Computed values

DFT-r2SCAN predicts that wz-Al0.67Sc0.33N with a cation-site In concentration of 4.17% (unstressed, one Al30Sc16In2N48 SQS, +P to −P along the lowest unconstrained path located, 48 f.u. switched) (remark: not checked against measurements) has a polarization reversal barrier of 64.4 meV per formula unit.

r²SCAN+rVV10 predicts that HfO2 in the polar orthorhombic Pca2_1 phase (stress-free, uniform polarization reversal through the tetragonal structure) (remark: not checked against measurements) has a polarization reversal barrier of 85.6 meV per formula unit.

DFT-PBEsol gives Ge-doped polar orthorhombic Hf0.5Zr0.5O2 (Pca2₁) with Ge on 6.25% of cation sites ((001) film with εxx = εyy = -2% in the film plane, one Hf15Zr15Ge2O64 SQS supercell, all polar units switched together via the tetragonal phase) (remark: not checked against measurements) a polarization reversal barrier of 40.2 meV per formula unit, an energy difference between the reversed and initial states at fixed dopant positions of 9.1 meV per formula unit and a spontaneous polarisation along c, taken as half the switched charge of 53.6 μC/cm².

r²SCAN+rVV10 predicts that Lu,Ta-codoped polar orthorhombic Hf0.5Zr0.5O2 (Pca2₁) with 6.25% Lu and 6.25% Ta on the cation sites (zero stress, one Hf14Zr14Lu2Ta2O64 SQS supercell, coherent switching, oxygen moving across the cation planes, Pbcm pathway) (remark: not checked against measurements) has a polarization reversal barrier of 146.3 meV per formula unit, an energy difference between the reversed and initial states at fixed dopant positions of 0.1 meV per formula unit and a spontaneous polarisation along c, taken as half the switched charge of 67.3 μC/cm².

r²SCAN+rVV10 predicts that Hf0.5Zr0.5O2 in the polar orthorhombic Pca2_1 structure with Y replacing 3.12% and Gd replacing 3.12% of the cations, charge-balanced by vacancies on 1.56% of the O sites (unstressed, one Hf15Zr15YGdO63 SQS, +P to −P along the lowest unconstrained path located, 32 f.u. switched) (remark: not checked against measurements) has a polarization reversal barrier of 42.5 meV per formula unit.

r²SCAN+rVV10 predicts that Gd,Nb-codoped polar orthorhombic ZrO2 (Pca2₁) with 3.12% Gd and 3.12% Nb on the cation sites (unstressed, one Zr30GdNbO64 SQS, +P to −P along the lowest unconstrained path located, 32 f.u. switched) (remark: not checked against measurements) has a polarization reversal barrier of 31.7 meV per formula unit.

DFT-r2SCAN gives hexagonal wurtzite GaN having Zn on 6.25% of its cation sites and compensating vacancies on 2.08% of its N sites (unstressed, one Ga45Zn3N47 SQS, +P to −P along the lowest unconstrained path located, 48 f.u. switched) (remark: not checked against measurements) a polarization reversal barrier of 103.9 meV per formula unit.

DFT (LDA) predicts that layer-ordered wurtzite GaN with Sc on 25% of cation sites, filling one basal plane after the next adjacent one (Ga36Sc12N48 cell at zero stress, most favorable ferroelectric switching path found without constraints in 48 formula units) (remark: not checked against measurements) has a polarization reversal barrier of 84.6 meV per formula unit.

HSE06 on r²SCAN+rVV10 geometries gives charge-compensated W-doped polar orthorhombic HfO2 (Pca2_1) with W on 6.25% and vacancies on 3.12% of the cation sites (zero stress, single Hf29W2O64 SQS cell, homogeneous polarization switching with polar and spacer layers interchanged) (remark: not checked against measurements; may be too low, as this method's own top may lie elsewhere) a polarization reversal barrier of 34.6 meV per formula unit.

DFT (LDA) predicts that Be-substituted polar orthorhombic Hf0.5Zr0.5O2 with Be on 3.12% of cation sites and 1.56% of the O sites vacant to compensate it (zero stress, one Zr16Hf15BeO63 SQS supercell, coherent switching, oxygen moving across the cation planes, Pbcm pathway) (remark: not checked against measurements) has a polarization reversal barrier of 141.6 meV per formula unit, an energy difference between the reversed and initial states at fixed dopant positions of 0.7 meV per formula unit and a spontaneous polarisation along c, taken as half the switched charge of 70.9 μC/cm².

DFT-r2SCAN predicts that Ce-doped polar orthorhombic HfO2 (Pca2₁) with Ce on 18.8% of cation sites (zero stress, single Hf26Ce6O64 SQS cell, homogeneous polarization switching with polar and spacer layers interchanged) (remark: not checked against measurements; another path to the same state is lower) has a polarization reversal barrier of 49.8 meV per formula unit.

DFT-PBEsol predicts that wz-Al0.75Sc0.25N with a cation-site Y concentration of 16.7% ((0001) film, equibiaxial strain -3%, one SQS realization (Al28Sc12Y8N48), lowest unconstrained path found for polarization switching in 48 f.u.) (remark: not checked against measurements) has a polarization reversal barrier of 51.2 meV per formula unit.

DFT-PBEsol gives wurtzite-structure AlN containing 16.7 at.% magnesium and 16.7 at.% zirconium relative to total cations (unstressed, one Al32Mg8Zr8N48 SQS, +P to −P along the lowest unconstrained path located, 48 f.u. switched) (remark: not checked against measurements) a polarization reversal barrier of 58.1 meV per formula unit.

DFT-r2SCAN predicts that Al-substituted polar orthorhombic HfO2 with Al on 6.25% of cation sites and 1.56% of the O sites vacant to compensate it ((001) film, 0% biaxial strain, Hf30Al2O63 SQS cell, homogeneous polarization switching with polar and spacer layers interchanged) (remark: not checked against measurements) has a polarization reversal barrier of 44.5 meV per formula unit, an energy difference between the reversed and initial states at fixed dopant positions of 20.1 meV per formula unit and a spontaneous polarisation along c, taken as half the switched charge of 41.1 μC/cm².

DFT-r2SCAN predicts that polar orthorhombic (Pca21) Hf0.5Zr0.5O2 with Gd on 6.25% of the cation sites and compensating vacancies on 1.56% of the O sites (stress-free, one quasi-random Hf15Zr15Gd2O63 cell, lowest unconstrained path found for polarization reversal in 32 formula units) (remark: not checked against measurements) has a polarization reversal barrier of 41.5 meV per formula unit.

DFT-PBEsol gives wz-ZnO with a cation-site Mg concentration of 16.7% ((0001) film, equibiaxial strain 0%, one SQS realization (Zn40Mg8O48), lowest unconstrained path found for polarization switching in 48 f.u.) (remark: not checked against measurements) a polarization reversal barrier of 57.1 meV per formula unit.

DFT (LDA) predicts that wurtzite GaN with Nd on 4.17% of the cation sites (stress-free, one quasi-random Ga46Nd2N48 cell, lowest unconstrained path found for polarization reversal in 48 formula units) (remark: not checked against measurements) has a polarization reversal barrier of 110.4 meV per formula unit.

DFT-PBEsol predicts that wz-Ga0.75Sc0.25N with a cation-site In concentration of 4.17% (unstressed, one Ga34Sc12In2N48 SQS, +P to −P along the lowest unconstrained path located, 48 f.u. switched) (remark: not checked against measurements) has a polarization reversal barrier of 85.8 meV per formula unit.

DFT (LDA) gives Sr-substituted polar orthorhombic HfO2 with Sr on 3.12% of cation sites and 1.56% of the O sites vacant to compensate it ((111) film, -2% biaxial strain, Hf31SrO63 SQS cell, homogeneous polarization switching with polar and spacer layers interchanged) (remark: not checked against measurements) a polarization reversal barrier of 64.6 meV per formula unit, an energy difference between the reversed and initial states at fixed dopant positions of 36.7 meV per formula unit and a spontaneous polarisation along c, taken as half the switched charge of 55.0 μC/cm².

r²SCAN+rVV10 gives Y- and F-doped o-HfO2 (Pca2₁), Y on 12.5% of cation sites and F on 6.25% of anion sites (unstressed, one Hf28Y4O60F4 SQS, +P to −P along the lowest unconstrained path located, 32 f.u. switched) (remark: not checked against measurements) a polarization reversal barrier of 58.4 meV per formula unit.

HSE06 on r²SCAN+rVV10 geometries gives wz-AlN with a cation-site Gd concentration of 8.33% ((0001) film, equibiaxial strain -1%, one SQS realization (Al44Gd4N48), lowest unconstrained path found for polarization switching in 48 f.u.) (remark: not checked against measurements) a polarization reversal barrier of 67.9 meV per formula unit.

DFT-r2SCAN gives Hf0.5Zr0.5O2 in the polar orthorhombic Pca2_1 structure with Al replacing 6.25% and Y replacing 6.25% of the cations, charge-balanced by vacancies on 3.12% of the O sites (unstressed, one Hf14Zr14Al2Y2O62 SQS, +P to −P along the lowest unconstrained path located, 32 f.u. switched) (remark: not checked against measurements) a polarization reversal barrier of 53.9 meV per formula unit.

r²SCAN+rVV10 gives polar orthorhombic (Pca21) ZrO2 with Mn on 9.38% of the cation sites and compensating vacancies on 4.69% of the O sites (stress-free, one quasi-random Zr29Mn3O61 cell, uniform polarization reversal with oxygen crossing the cation planes, through Pbcm) (remark: not checked against measurements; a more distorted form of the stress-free polar phase is lower) a polarization reversal barrier of 142.4 meV per formula unit, an energy difference between the reversed and initial states at fixed dopant positions of 29.5 meV per formula unit and a spontaneous polarisation along c, taken as half the switched charge of 71.9 μC/cm².

r²SCAN+rVV10 predicts that Sc-substituted polar orthorhombic Hf0.5Zr0.5O2 with Sc on 6.25% of cation sites and 1.56% of the O sites vacant to compensate it ((111) film, 0% biaxial strain, Hf15Zr15Sc2O63 SQS cell, homogeneous polarization switching with polar and spacer layers interchanged) (remark: not checked against measurements) has a polarization reversal barrier of 53.2 meV per formula unit, an energy difference between the reversed and initial states at fixed dopant positions of 12.7 meV per formula unit, a spontaneous polarisation along c, taken as half the switched charge of 50.1 μC/cm² and an out-of-plane Ps of 29.1 μC/cm².